Crystal	System	Theory	Remark	Result
β-phase Si3N4(0001) at coverages of 6.0 NH2 nm⁻² and 6.0 NH nm⁻²	reaction N-H* + SnMe4 → N-SnMe3* + CH4 (first ligand exchange), simulation box cross-sectional area: 1.50 nm2	transition-state theory on HSE06-D3(BJ)//r²SCAN+rVV10	r2SCAN+rVV10 missed its lab check on barriers	log10 k for the surface reaction of the adsorbed reactant (k in s⁻¹, 100 °C) -12.7; log10 k for the surface reaction of the adsorbed reactant (k in s⁻¹, 200 °C) -7.6; log10 k for the surface reaction of the adsorbed reactant (k in s⁻¹, 300 °C) -4.4; log10 k for the surface reaction of the adsorbed reactant (k in s⁻¹, 400 °C) -2.0
bare monoclinic HfO2(-111)	reaction InMe2* → InMe* + Me* (further dissociation; following InMe3 → InMe2* + Me*; the grafted In is bonded to two O of the surface), simulation box cross-sectional area: 1.31 nm2	transition-state theory on HSE06-D3(BJ)//r²SCAN+rVV10	not checked against measurements	log₁₀ k at 100 °C (barrier crossing, k in s⁻¹) -4.2; log₁₀ k at 200 °C (barrier crossing, k in s⁻¹) -0.9; log₁₀ k at 300 °C (barrier crossing, k in s⁻¹) 1.3; log₁₀ k at 400 °C (barrier crossing, k in s⁻¹) 2.9
unpassivated Ta(110) surface	reaction SiCl4 → SiCl3* + Cl* (dissociative adsorption), slab model with a 1.23 nm² lateral cell	transition-state theory on rev-vdW-DF2//r²SCAN+rVV10	r2SCAN+rVV10 missed its lab check on barriers	log10 k (s⁻¹) for barrier crossing from the adsorbed state, 400 °C 11.9
hydroxylated beta-Ga2O3 (010) surface with 5.8 terminal and 5.8 bridging OH groups per square nanometre	reaction O-H* + WF6 → O-WF5* + HF (first ligand exchange), slab model with a 1.37 nm² lateral cell	transition-state theory on rev-vdW-DF2//r²SCAN+rVV10	r2SCAN+rVV10 missed its lab check on barriers; a higher saddle may lie on the way; a lower path may exist; a more strongly bound state lies off this path	log10 k (s⁻¹) for barrier crossing from the adsorbed state, 100 °C 6.0; log10 k (s⁻¹) for barrier crossing from the adsorbed state, 200 °C 7.4; log10 k (s⁻¹) for barrier crossing from the adsorbed state, 300 °C 8.2; log10 k (s⁻¹) for barrier crossing from the adsorbed state, 400 °C 8.9
clean (001) surface of InAs in the β2(2×4) structure	reaction H2O(g) → OH* + H* (dissociative adsorption) at the two atoms of one dimer (bare As and bare As), top-layer dimer, 2.96 nm² cell	transition-state theory on r²SCAN+rVV10	this method missed its lab check on barriers; a higher saddle may lie on the way; the adsorbed state is at another site	log10 k (s⁻¹) for barrier crossing from the adsorbed state, 400 °C -6.3; log10 k (s⁻¹) for barrier crossing from the adsorbed state, 550 °C -2.7; log10 k (s⁻¹) for barrier crossing from the adsorbed state, 700 °C -0.3
hydroxylated (1-102) surface of α-Al2O3, with terminal and bridging OH at 4.1 and 4.1 nm⁻² respectively	etch step *Al + *OH + HF(g) + HF(g) → *Al-F + HF(g) + H2O(g) (HF turning OH into H2O, with a second HF as the proton's relay), simulation box with 1.22 nm² in-plane area	transition-state theory on HSE06-D3(BJ)//r²SCAN+rVV10	not checked against measurements; a higher saddle may lie on the way; a lower path may exist; the products lie above the transition state; the saddle covers only a later part of the step	common logarithm of the barrier-crossing rate coefficient in s⁻¹ from the beginning of the reaction path at 25 °C 2.4; common logarithm of the barrier-crossing rate coefficient in s⁻¹ from the beginning of the reaction path at 250 °C 7.1; common logarithm of the barrier-crossing rate coefficient in s⁻¹ from the beginning of the reaction path at 600 °C 9.6
Si0.5Ge0.5(100)-2×1 with one Cl saturating the dangling bond of each dimer atom	etch step (*Si)GeCl3 → *SiCl + GeCl2(g) (GeCl2 leaving; once the site has reacted with 2 Cl2), at the Ge that starts bonded to Cl at 2.18, Cl at 2.18, Cl at 2.20, Cl at 2.77 and Si at 2.53 Å, whose 2.18 Å bond breaks, whose 2.53 Å bond breaks, 1.22 nm² cell	transition-state theory on HSE06-D3(BJ)//r²SCAN+rVV10 with a ωB97M-V cluster correction	r2SCAN+rVV10 missed its lab check on barriers; a lower path may exist; includes the strain of a crowded layer; one random arrangement of the alloy	log₁₀ k at 25 °C (barrier crossing, k in s⁻¹) 5.5; log₁₀ k at 250 °C (barrier crossing, k in s⁻¹) 8.7; log₁₀ k at 600 °C (barrier crossing, k in s⁻¹) 10.4
silicon (100)-(2×1) surface, dimer dangling bonds each saturated by one H	reaction Si-H* + SbCl3 → Si-SbCl2* + HCl (ligand exchange on a hydrogen-ended surface), slab model with a 1.18 nm² lateral cell	transition-state theory on HSE06-D3(BJ)//r²SCAN+rVV10	not checked against measurements; a lower path may exist	log10 k (s⁻¹) for barrier crossing from the adsorbed state, 300 °C -3.1; log10 k (s⁻¹) for barrier crossing from the adsorbed state, 400 °C -0.7
amorphous InGaZnO4 with 6.9 OH per nm²	reaction O-H* + Sn(iPr)(NMe2)3 → O-Sn(iPr)(NMe2)2* + HNMe2 (first ligand exchange), 1.16 nm² cell	transition-state theory on HSE06-D3(BJ)//r²SCAN+rVV10	r2SCAN+rVV10 missed its lab check on barriers; a barrierless path may exist; one patch of a glass that a learned potential made	log10 k for the surface reaction of the adsorbed reactant (k in s⁻¹, 100 °C) 10.8; log10 k for the surface reaction of the adsorbed reactant (k in s⁻¹, 200 °C) 11.2; log10 k for the surface reaction of the adsorbed reactant (k in s⁻¹, 300 °C) 11.5; log10 k for the surface reaction of the adsorbed reactant (k in s⁻¹, 400 °C) 11.8
α-cristobalite SiO2(101) with 4.9 Q3 silanols (single Si-OH) per nm²	reaction O-Sb(NMe2)2* + H2S → O-Sb(NMe2)(SH)* + HNMe2 (co-reactant's ligand exchange; following O-H* + Sb(NMe2)3 → O-Sb(NMe2)2* + HNMe2; the grafted Sb is bonded to one O of the surface), slab model with a 1.63 nm² lateral cell	transition-state theory on r²SCAN+rVV10	this method missed its lab check on barriers	log10 k (s⁻¹) for barrier crossing from the adsorbed state, 300 °C 9.6; log10 k (s⁻¹) for barrier crossing from the adsorbed state, 400 °C 9.9
otherwise clean Ge(001)-2×1	reaction H* + H* → H2(g) (recombinative desorption) at facing atoms of two dimer rows (Ge-H and Sn-H), 2.56 nm² cell	transition-state theory on rev-vdW-DF2//r²SCAN+rVV10	r2SCAN+rVV10 missed its lab check on barriers	log10 k (k in s⁻¹) at 300 °C 3.6; log10 k (k in s⁻¹) at 400 °C 5.1; log10 k (k in s⁻¹) at 500 °C 6.2
otherwise clean GaAs(001)-β2(2×4)	reaction AsHC(CH3)3* → AsH* + H* + CH2C(CH3)2(g) (β-hydride elimination; the group's β H atom goes to a surface Ga atom that is two bonds from its site) at a threefold atom at the trench's edge and the dimer atom that it bears (Ga-AsHC(CH3)3 and As-H), 2.55 nm² cell	transition-state theory on HSE06-D3(BJ)//r²SCAN+rVV10	not checked against measurements; a lower path may exist; the reference surface relaxed to a lower form	log10 k (k in s⁻¹) at 400 °C -6.9; log10 k (k in s⁻¹) at 550 °C -3.2; log10 k (k in s⁻¹) at 700 °C -0.6
Ge(110) with a monolayer of H (one on each outermost Ge atom)	etch step (*Ge)(*GeH)2GeF + HF(g) + HF(g) → (*GeH)2GeF2 + *GeH + HF(g) (HF breaking the Ge-Ge back bond, with a second HF as the proton's relay), simulation box with 1.36 nm² in-plane area	transition-state theory on RPBE//r²SCAN+rVV10	r2SCAN+rVV10 missed its lab check on barriers; the relay never takes the proton	log₁₀ of the surface reaction rate constant k (s⁻¹) from the adsorbed state at 25 °C -18.2; log₁₀ of the surface reaction rate constant k (s⁻¹) from the adsorbed state at 250 °C -5.1; log₁₀ of the surface reaction rate constant k (s⁻¹) from the adsorbed state at 600 °C 1.8
RuAl(110) with 4.0 F per nm² on its terrace	etch step *RuF3 + *F → RuF4(g) (the Ru is an adatom, and takes F from the terrace), 1.00 nm² cell	transition-state theory on r²SCAN+rVV10	not checked against measurements; r2SCAN+rVV10's magnetism here may be an artefact; the products lie above the transition state	log10 k for crossing the barrier at 25 °C (k in s⁻¹) -5.9; log10 k for crossing the barrier at 250 °C (k in s⁻¹) 2.1; log10 k for crossing the barrier at 600 °C (k in s⁻¹) 6.3
wurtzite ZnO(0001) with a bridging hydroxyl coverage of 5.6 OH/nm²	reaction O-In(acac)2* + H2O → O-In(OH)(acac)* + Hacac (co-reactant's ligand exchange; following O-H* + In(acac)3 → O-In(acac)2* + Hacac; the grafted In is bonded to one O and one OH of the surface), slab model with a 1.08 nm² lateral cell	transition-state theory on ωB97M-V//r²SCAN+rVV10	r2SCAN+rVV10 missed its lab check on barriers; a lower path may exist; the polar slab has an unscreened field; the products lie above the transition state	log k (base 10, s⁻¹) relative to an intermediate as the starting state, T = 400 °C 6.0
rutile SnO2(110), hydroxylated with 4.7 terminal OH/nm² and 4.7 bridging OH/nm²	reaction O-SnMe3* + H2O → O-SnMe2(OH)* + CH4 (co-reactant's ligand exchange; following O-H* + SnMe4 → O-SnMe3* + CH4; the grafted Sn is bonded to one O of the surface), slab model with a 1.29 nm² lateral cell	transition-state theory on RPBE//r²SCAN+rVV10	r2SCAN+rVV10 missed its lab check on barriers; other bonds change too; sensitive to the slab's thickness	log10 k (s⁻¹) for barrier crossing from the adsorbed state, 300 °C -0.8
otherwise H-terminated C(110) diamond surface	reaction SiH3* → SiH2* + H* (decomposition of an adsorbed fragment; the group's H moves to a surface C atom that is bonded to its site) at two bonded surface atoms (C-SiH3 and bare C), simulation box cross-sectional area: 1.07 nm2	transition-state theory on r²SCAN+rVV10	this method missed its lab check on barriers; the reference surface relaxed to a lower form	log₁₀ k at 700 °C (barrier crossing, k in s⁻¹) 8.1; log₁₀ k at 900 °C (barrier crossing, k in s⁻¹) 8.9; log₁₀ k at 1100 °C (barrier crossing, k in s⁻¹) 9.6
hydroxylated hexagonal La2O3(0001) (10.0 OH nm⁻²)	reaction O-ZrCl3* + H2O → O-ZrCl2(OH)* + HCl (co-reactant's ligand exchange; following O-H* + ZrCl4 → O-ZrCl3* + HCl; the grafted Zr is bonded to one O and two OH of the surface), slab model with a 1.20 nm² lateral cell	transition-state theory on ωB97M-V//r²SCAN+rVV10	r2SCAN+rVV10 missed its lab check on barriers; the barrier may be largely the molecule's release from another site; the products lie above the transition state	log10 k (s⁻¹) for barrier crossing from the adsorbed state, 400 °C 7.1
Ti(0001) with 0.8 I per nm² on its terrace	etch step *TiI3 + *I → TiI4(g) (the Ti is an adatom, and takes I from the terrace), 1.19 nm² cell	transition-state theory on r²SCAN+rVV10	not checked against measurements; r2SCAN+rVV10's magnetism here may be an artefact; the products lie above the transition state	log10 k for crossing the barrier at 25 °C (k in s⁻¹) 5.2; log10 k for crossing the barrier at 250 °C (k in s⁻¹) 8.3; log10 k for crossing the barrier at 600 °C (k in s⁻¹) 10.0
unpassivated Al(111) surface	reaction Et* → CH2=CH2* + H* (ligand's decomposition on a metal; following C2H6 → Et* + H), slab model with a 1.10 nm² lateral cell	transition-state theory on RPBE//r²SCAN+rVV10	-	log10 k (k in s⁻¹) at 100 °C -5.6; log10 k (k in s⁻¹) at 200 °C -1.6; log10 k (k in s⁻¹) at 300 °C 1.0; log10 k (k in s⁻¹) at 400 °C 2.8
a-Si2N2O (1.7 NH2 nm⁻², 3.4 OH nm⁻², 3.4 NH nm⁻²)	etch step (*NH)2(*O)SiF + HF(g) + H2O(g) → (*NH)(*O)SiF2 + *NH2 + H2O(g) (HF breaking the Si-N back bond, with H2O as the proton's relay), Si center with initial d(Si–F) = 1.59 Å, d(Si–O) = 1.64 Å and d(Si–N) = 1.69, 1.71 Å, breaking the 1.71 Å bond, cell area 1.18 nm²	transition-state theory on RPBE//r²SCAN+rVV10	r2SCAN+rVV10 missed its lab check on barriers; a higher saddle may lie on the way; a proton is already shared or passed in the adsorbed state; its edge-sharing tetrahedra may be unusually reactive; one patch of a glass that a learned potential made; one site of one small amorphous model; the surface is metastable, as it has a lower form	log₁₀ of the surface reaction rate constant k (s⁻¹) from the adsorbed state at 25 °C -13.9; log₁₀ of the surface reaction rate constant k (s⁻¹) from the adsorbed state at 250 °C -2.9; log₁₀ of the surface reaction rate constant k (s⁻¹) from the adsorbed state at 600 °C 2.8
monoclinic ZrO2(-111) bearing 4.5 bridging OH per nm² (hydroxylated)	reaction O-Ti(OiPr)3* + H2O → O-Ti(OH)(OiPr)2* + iPrOH (co-reactant's ligand exchange; following O-H* + Ti(OiPr)4 → O-Ti(OiPr)3* + iPrOH; the grafted Ti is bonded to two O of the surface), simulation box cross-sectional area: 1.33 nm2	transition-state theory on rev-vdW-DF2//r²SCAN+rVV10	r2SCAN+rVV10 missed its lab check on barriers; the products lie above the transition state	log10 k for the surface reaction of the adsorbed reactant (k in s⁻¹, 300 °C) 5.4; log10 k for the surface reaction of the adsorbed reactant (k in s⁻¹, 400 °C) 6.3
otherwise adsorbate-free GaSb(110) surface	reaction Cl* + H* → HCl(g) (recombinative desorption) at two bonded surface atoms (Ga-Cl and Sb-H), slab model with a 1.58 nm² lateral cell	transition-state theory on RPBE//r²SCAN+rVV10	r2SCAN+rVV10 missed its lab check on barriers	log10 k (k in s⁻¹) at 400 °C 5.2; log10 k (k in s⁻¹) at 550 °C 6.7; log10 k (k in s⁻¹) at 700 °C 7.7
pristine β-Mo2N(001)	etch step *NH + HBr(g) → Br (on 3 Mo) + *NH-H (HBr splitting its H-Br bond; once the site has reacted with 1 HBr), periodic surface cell, 1.44 nm² in area	transition-state theory on RPBE//r²SCAN+rVV10	not checked against measurements; a barrierless path may exist; a higher saddle may lie on the way; a lower path may exist; its electronic state is in doubt; r2SCAN+rVV10's magnetism here may be an artefact; the saddle covers only a later part of the step; the surface is metastable, as it has a lower form	log10 of the first-order rate constant for the step from the initial state, in s⁻¹, at 25 °C -11.2; log10 of the first-order rate constant for the step from the initial state, in s⁻¹, at 250 °C -0.8; log10 of the first-order rate constant for the step from the initial state, in s⁻¹, at 600 °C 4.8
uncovered TiN(100) surface	reaction AlMe2Cl → AlMeCl* + Me* (dissociative adsorption), slab model with a 1.16 nm² lateral cell	transition-state theory on r²SCAN+rVV10	this method missed its lab check on barriers; its electronic state is in doubt	log10 k (s⁻¹) for barrier crossing from the adsorbed state, 100 °C -12.2; log10 k (s⁻¹) for barrier crossing from the adsorbed state, 200 °C -6.9; log10 k (s⁻¹) for barrier crossing from the adsorbed state, 300 °C -3.4; log10 k (s⁻¹) for barrier crossing from the adsorbed state, 400 °C -0.9
clean Ge(001) 2×1	reaction PH3(g) → PH2* + H* (dissociative adsorption; PH2 goes to the B atom and H to the Ge atom) at the two atoms of one dimer (bare Ge and bare B), slab model with a 2.56 nm² lateral cell	transition-state theory on r²SCAN+rVV10	this method missed its lab check on barriers	log10 k (s⁻¹) for barrier crossing from the adsorbed state, 300 °C 5.8; log10 k (s⁻¹) for barrier crossing from the adsorbed state, 400 °C 6.9; log10 k (s⁻¹) for barrier crossing from the adsorbed state, 500 °C 7.7